harmonic transition-state theory on r²SCAN+rVV10//rev-vdW-DF2 run on the reaction Hf(NH2)Cl4* → HfCl4* + NH2* on Hf/N-terminated HfN(100) (remark: the same calculation in rev-vdW-DF2 missed its lab check on barriers; the program warned about an electronic state) finished: log10 of the forward rate constant in s⁻¹ (200 °C) = 0.5, log10 of the forward rate constant in s⁻¹ (300 °C) = 2.6, log10 of the forward rate constant in s⁻¹ (400 °C) = 4.1, log10 of the backward rate constant in s⁻¹ (300 °C, per site at unit coverages) = 4.8
harmonic transition-state theory on RPBE//rev-vdW-DF2 run on the reaction CH2CH* → CH2C* + H* on Si-terminated MnP-type RhSi(011) (axes b < a < c) finished: log10 of the forward rate constant in s⁻¹ (200 °C) = -1.5, log10 of the forward rate constant in s⁻¹ (300 °C) = 1.0, log10 of the forward rate constant in s⁻¹ (400 °C) = 2.7, log10 of the backward rate constant in s⁻¹ (300 °C, per site at unit coverages) = 7.8
harmonic transition-state theory on r²SCAN+rVV10//rev-vdW-DF2 run on reaction cyclo[C(CH2CH3)(Si)CHCHCHCH]* → (EtCp)* + Si* on Si-terminated NiSi2(111) (remark: the same calculation in rev-vdW-DF2 missed its lab check on barriers) finished: log10 of the forward rate constant in s⁻¹ (200 °C) = 3.2, log10 of the forward rate constant in s⁻¹ (300 °C) = 5.1, log10 of the forward rate constant in s⁻¹ (400 °C) = 6.4, log10 of the backward rate constant in s⁻¹ (300 °C, per site at unit coverages) = 2.0
harmonic transition-state theory on optB88-vdW//rev-vdW-DF2 run on *CH3CNHCH → *CH3CNHC + *H over Rh(111) (remark: the same calculation in rev-vdW-DF2 missed its lab check on barriers) finished: log10 of the forward rate constant in s⁻¹ (200 °C) = 6.2, log10 of the forward rate constant in s⁻¹ (300 °C) = 7.5, log10 of the forward rate constant in s⁻¹ (400 °C) = 8.4, log10 of the backward rate constant in s⁻¹ (300 °C, per site at unit coverages) = 8.2
harmonic transition-state theory on RPBE//rev-vdW-DF2 run on *CH3I → *CH3 + *I over Ni(111) finished: log10 of the forward rate constant in s⁻¹ (200 °C) = 6.5, log10 of the forward rate constant in s⁻¹ (300 °C) = 7.7, log10 of the forward rate constant in s⁻¹ (400 °C) = 8.5, log10 of the backward rate constant in s⁻¹ (300 °C, per site at unit coverages) = -1.8, log10 of the reaction probability per collision from the gas (300 °C) = -6.3
harmonic transition-state theory on rev-vdW-DF2 run on the reaction CCHCHCHCC* → CCHCHCHC* + C* on Ru(0001) (remark: this method missed its lab check on barriers) finished: log10 of the forward rate constant in s⁻¹ (200 °C) = 3.8, log10 of the forward rate constant in s⁻¹ (300 °C) = 5.5, log10 of the forward rate constant in s⁻¹ (400 °C) = 6.7, log10 of the backward rate constant in s⁻¹ (300 °C, per site at unit coverages) = -0.6
harmonic transition-state theory on r²SCAN+rVV10//rev-vdW-DF2 run on reaction Ni(CH2CHCH2)(Cp)* → Ni(Cp)* + CH2CHCH2* on Al/Ni-terminated NiAl(110) precovered with 12.8 Al per nm², 0.94 nm² cell (remark: the same calculation in rev-vdW-DF2 missed its lab check on clean surfaces' barriers; DFT didn't follow the whole path; may be too fast, as any rise to the separated fragments isn't counted) finished: log10 of the forward rate constant in s⁻¹ (200 °C) = 8.0, log10 of the forward rate constant in s⁻¹ (300 °C) = 8.9, log10 of the forward rate constant in s⁻¹ (400 °C) = 9.6, log10 of the reaction probability per collision from the gas (300 °C) = -2.0
harmonic transition-state theory on RPBE//rev-vdW-DF2 run on splitting of chemisorbed AlCl2 into adsorbed AlCl and a chlorine adatom on Al-terminated Al3Ta(110) finished: log10 of the forward rate constant in s⁻¹ (200 °C) = 7.5, log10 of the forward rate constant in s⁻¹ (300 °C) = 8.4, log10 of the forward rate constant in s⁻¹ (400 °C) = 9.0, log10 of the backward rate constant in s⁻¹ (300 °C, per site at unit coverages) = 12.4
harmonic transition-state theory on rev-vdW-DF2 run on reaction H2* + F* → HF* + H* on Si-terminated hexagonal MoSi2(10-11) (remark: this method missed its lab check on barriers; DFT didn't follow the whole path) finished: log10 of the forward rate constant in s⁻¹ (200 °C, per site at unit coverages) = -3.8, log10 of the forward rate constant in s⁻¹ (300 °C, per site at unit coverages) = -1.6, log10 of the forward rate constant in s⁻¹ (400 °C, per site at unit coverages) = 0.0, log10 of the backward rate constant in s⁻¹ (300 °C, per site at unit coverages) = 6.1
harmonic transition-state theory on r²SCAN+rVV10//rev-vdW-DF2 run on *OC(O)C(O)CC(O)O → *OC(O)CC(O)CO + *O over Cu(111) (remark: the same calculation in rev-vdW-DF2 missed its lab check on barriers; a lower path, on which other bonds change too, may exist) finished: log10 of the forward rate constant in s⁻¹ (200 °C) = -1.5, log10 of the forward rate constant in s⁻¹ (300 °C) = 1.1, log10 of the forward rate constant in s⁻¹ (400 °C) = 2.9, log10 of the backward rate constant in s⁻¹ (300 °C, per site at unit coverages) = 9.0
harmonic transition-state theory on RPBE//rev-vdW-DF2 run on the reaction AlCl2* → AlCl* + Cl* on Ir(111) finished: log10 of the forward rate constant in s⁻¹ (200 °C) = 8.7, log10 of the forward rate constant in s⁻¹ (300 °C) = 9.4, log10 of the forward rate constant in s⁻¹ (400 °C) = 9.9, log10 of the backward rate constant in s⁻¹ (300 °C, per site at unit coverages) = 11.0
harmonic transition-state theory on r²SCAN+rVV10//rev-vdW-DF2 run on the reaction CH3CH2C(O)CCHCHCH* → CH3CH2C(O)CCHCHC* + H* on Co(0001) (remark: the same calculation in rev-vdW-DF2 missed its lab check on barriers; its magnetic state may differ from rev-vdW-DF2's) finished: log10 of the forward rate constant in s⁻¹ (200 °C) = 8.0, log10 of the forward rate constant in s⁻¹ (300 °C) = 9.0, log10 of the forward rate constant in s⁻¹ (400 °C) = 9.7, log10 of the backward rate constant in s⁻¹ (300 °C, per site at unit coverages) = 8.0
harmonic transition-state theory on RPBE//rev-vdW-DF2 run on the reaction NH* → H* + N* on Sc/Si-terminated ScSi(010) (axes c < a < b) (remark: the program warned about an electronic state) finished: log10 of the forward rate constant in s⁻¹ (200 °C) = 0.5, log10 of the forward rate constant in s⁻¹ (300 °C) = 2.7, log10 of the forward rate constant in s⁻¹ (400 °C) = 4.3
harmonic transition-state theory on rev-vdW-DF2 run on BH3* → BH2* + H* on Mo(110) precovered with 7.1 F/nm², 1.12 nm² cell (remark: this method missed its lab check on clean surfaces' barriers; the layer rearranges into a higher form than its reference, and a lower one may exist) finished: log10 of the forward rate constant in s⁻¹ (200 °C) = 10.9, log10 of the forward rate constant in s⁻¹ (300 °C) = 11.4, log10 of the forward rate constant in s⁻¹ (400 °C) = 11.7, log10 of the backward rate constant in s⁻¹ (300 °C, per site at unit coverages) = 9.6
harmonic transition-state theory on RPBE//rev-vdW-DF2 run on the reaction CH2CH* → C2H2* + H* on N-terminated ε-TaN(10-11) (remark: the barrier may be too low, as DFT didn't follow the whole path) finished: log10 of the forward rate constant in s⁻¹ (200 °C) = 10.6, log10 of the forward rate constant in s⁻¹ (300 °C) = 11.1, log10 of the forward rate constant in s⁻¹ (400 °C) = 11.5, log10 of the backward rate constant in s⁻¹ (300 °C, per site at unit coverages) = 2.4
harmonic transition-state theory on optB88-vdW//rev-vdW-DF2 run on *SiH3OH → *SiH2OH + *H over W(110) (remark: the same calculation in rev-vdW-DF2 missed its lab check on barriers; it probably has a faster way to split) finished: log10 of the forward rate constant in s⁻¹ (200 °C) = 12.9, log10 of the forward rate constant in s⁻¹ (300 °C) = 12.9, log10 of the forward rate constant in s⁻¹ (400 °C) = 13.0, log10 of the backward rate constant in s⁻¹ (300 °C, per site at unit coverages) = 9.7, log10 of the reaction probability per collision from the gas (300 °C) = 0.0
harmonic transition-state theory on rev-vdW-DF2 run on surface reaction CH2CHCH* → CHCHCH* + H* on the Ni-terminated δ-Ni2Si(100) surface (axes b < a < c) (remark: this method missed its lab check on barriers) finished: log10 of the forward rate constant in s⁻¹ (200 °C) = 8.5, log10 of the forward rate constant in s⁻¹ (300 °C) = 9.2, log10 of the forward rate constant in s⁻¹ (400 °C) = 9.8, log10 of the backward rate constant in s⁻¹ (300 °C, per site at unit coverages) = 8.6
harmonic transition-state theory on rev-vdW-DF2 run on elementary step CH2CH* → CH2* + CH* on CoSi(100) with mixed Co/Si termination (remark: this method missed its lab check on barriers) finished: log10 of the forward rate constant in s⁻¹ (200 °C) = -3.3, log10 of the forward rate constant in s⁻¹ (300 °C) = -0.4, log10 of the forward rate constant in s⁻¹ (400 °C) = 1.6, log10 of the backward rate constant in s⁻¹ (300 °C, per site at unit coverages) = 5.0
harmonic transition-state theory on optB88-vdW//rev-vdW-DF2 run on reaction acac* → CH3C(O)CHC(CH2)O* + H* on Si-terminated PtSi(011) (axes b < a < c), acac: acetylacetonate (remark: the same calculation in rev-vdW-DF2 missed its lab check on barriers) finished: log10 of the forward rate constant in s⁻¹ (200 °C) = 8.5, log10 of the forward rate constant in s⁻¹ (300 °C) = 9.1, log10 of the forward rate constant in s⁻¹ (400 °C) = 9.5, log10 of the backward rate constant in s⁻¹ (300 °C, per site at unit coverages) = 5.1
harmonic transition-state theory on optB88-vdW//rev-vdW-DF2 run on dissociation of adsorbed SiF2N(CH3)2 into adsorbed N(CH3)2 and SiF2 on the Si-terminated CoSi2(111) surface (remark: the same calculation in rev-vdW-DF2 missed its lab check on barriers) finished: log10 of the forward rate constant in s⁻¹ (200 °C) = 4.0, log10 of the forward rate constant in s⁻¹ (300 °C) = 5.6, log10 of the forward rate constant in s⁻¹ (400 °C) = 6.8, log10 of the backward rate constant in s⁻¹ (300 °C, per site at unit coverages) = 10.7
harmonic transition-state theory on rev-vdW-DF2 run on splitting of chemisorbed C2H2 into adsorbed CHC and a hydrogen adatom on Al-terminated Al3Ti(110) (remark: this method missed its lab check on barriers) finished: log10 of the forward rate constant in s⁻¹ (200 °C) = 4.1, log10 of the forward rate constant in s⁻¹ (300 °C) = 5.8, log10 of the forward rate constant in s⁻¹ (400 °C) = 7.0, log10 of the backward rate constant in s⁻¹ (300 °C, per site at unit coverages) = 9.6, log10 of the reaction probability per collision from the gas (300 °C) = 0.0
harmonic transition-state theory on rev-vdW-DF2 run on the reaction CH3CHCHC* → CH2CHCHC* + H* on Al-terminated θ-CuAl2(001) (remark: this method missed its lab check on barriers) finished: log10 of the forward rate constant in s⁻¹ (200 °C) = 1.3, log10 of the forward rate constant in s⁻¹ (300 °C) = 3.4, log10 of the forward rate constant in s⁻¹ (400 °C) = 4.9, log10 of the backward rate constant in s⁻¹ (300 °C, per site at unit coverages) = 4.7
harmonic transition-state theory on r²SCAN+rVV10//rev-vdW-DF2 run on the reaction TiNI* → TiI* + N* on N/Ti-terminated TiN(100) (remark: the same calculation in rev-vdW-DF2 missed its lab check on barriers) finished: log10 of the forward rate constant in s⁻¹ (200 °C) = -22.9, log10 of the forward rate constant in s⁻¹ (300 °C) = -16.8, log10 of the forward rate constant in s⁻¹ (400 °C) = -12.5, log10 of the backward rate constant in s⁻¹ (300 °C, per site at unit coverages) = 10.7
harmonic transition-state theory on RPBE//rev-vdW-DF2 run on the reaction Al(C2H5)* + H* → Al* + C2H6* on Al-terminated RuAl(100) (remark: a lower minimum lies just before the saddle) finished: log10 of the forward rate constant in s⁻¹ (200 °C, per site at unit coverages) = -0.2, log10 of the forward rate constant in s⁻¹ (300 °C, per site at unit coverages) = 2.2, log10 of the forward rate constant in s⁻¹ (400 °C, per site at unit coverages) = 3.9
harmonic transition-state theory on r²SCAN+rVV10//rev-vdW-DF2 run on cleavage of hydrogen from surface-bound SiH2F2, with SiHF2 and H both staying adsorbed, on C54-TiSi2(111) terminated by silicon (remark: the same calculation in rev-vdW-DF2 missed its lab check on barriers; the path may rise further; only an estimate, as no saddle converged) finished: log10 of the forward rate constant in s⁻¹ (200 °C) = 11.6, log10 of the forward rate constant in s⁻¹ (300 °C) = 11.7, log10 of the forward rate constant in s⁻¹ (400 °C) = 11.8, log10 of the backward rate constant in s⁻¹ (300 °C, per site at unit coverages) = 9.3, log10 of the reaction probability per collision from the gas (300 °C) = -0.5
harmonic transition-state theory on r²SCAN+rVV10//rev-vdW-DF2 run on CH3NH* → CH2NH* + H* on Al/Sc-terminated Al3Sc(111) (remark: the same calculation in rev-vdW-DF2 missed its lab check on barriers) finished: log10 of the forward rate constant in s⁻¹ (200 °C) = 3.7, log10 of the forward rate constant in s⁻¹ (300 °C) = 5.2, log10 of the forward rate constant in s⁻¹ (400 °C) = 6.3, log10 of the backward rate constant in s⁻¹ (300 °C, per site at unit coverages) = 2.9
harmonic transition-state theory on RPBE//rev-vdW-DF2 run on the reaction TiI* + H* → Ti* + HI* on Al-terminated γ-TiAl(110) (remark: no saddle was found on the path) finished: log10 of the forward rate constant in s⁻¹ (200 °C, per site at unit coverages) = -12.0, log10 of the forward rate constant in s⁻¹ (300 °C, per site at unit coverages) = -7.3, log10 of the forward rate constant in s⁻¹ (400 °C, per site at unit coverages) = -4.1
harmonic transition-state theory on r²SCAN+rVV10//rev-vdW-DF2 run on reaction Mo(N(CH3)2)3(NH3)* → Mo(N(CH3)2)2(NH3)* + N(CH3)2* on Mo/N-terminated β-Mo2N(001) (remark: the same calculation in rev-vdW-DF2 missed its lab check on barriers) finished: log10 of the forward rate constant in s⁻¹ (200 °C) = 11.7, log10 of the forward rate constant in s⁻¹ (300 °C) = 11.9, log10 of the forward rate constant in s⁻¹ (400 °C) = 12.0, log10 of the backward rate constant in s⁻¹ (300 °C, per site at unit coverages) = 3.4
harmonic transition-state theory on r²SCAN+rVV10//rev-vdW-DF2 run on the reaction Al(CH3)2Cl2* → Al(CH3)Cl2* + CH3* on Al/Co-terminated CoAl(110) (remark: the same calculation in rev-vdW-DF2 missed its lab check on barriers; a bond is so stretched that an adsorbate may be little more than its pieces; a pose with a barely broken bond is lower; the barrier may be too low, as DFT didn't follow the whole path; no saddle, as the path falls straight to the products; the slab's lower magnetic state isn't used) finished: log10 of the forward rate constant in s⁻¹ (200 °C) = 11.1, log10 of the forward rate constant in s⁻¹ (300 °C) = 11.1, log10 of the forward rate constant in s⁻¹ (400 °C) = 11.1
harmonic transition-state theory on optB88-vdW//rev-vdW-DF2 run on formation of I* and Si* from SiI* on a NiSi(111) slab whose termination exposes both Ni and Si atoms (remark: the same calculation in rev-vdW-DF2 missed its lab check on barriers) finished: log10 of the forward rate constant in s⁻¹ (200 °C) = 8.8, log10 of the forward rate constant in s⁻¹ (300 °C) = 9.5, log10 of the forward rate constant in s⁻¹ (400 °C) = 9.9, log10 of the backward rate constant in s⁻¹ (300 °C, per site at unit coverages) = 6.3
harmonic transition-state theory on optB88-vdW//rev-vdW-DF2 run on COH* → OH* + C* on Al/Rh-terminated RhAl(110) (remark: the same calculation in rev-vdW-DF2 missed its lab check on barriers) finished: log10 of the forward rate constant in s⁻¹ (200 °C) = 3.6, log10 of the forward rate constant in s⁻¹ (300 °C) = 5.2, log10 of the forward rate constant in s⁻¹ (400 °C) = 6.3, log10 of the backward rate constant in s⁻¹ (300 °C, per site at unit coverages) = 5.9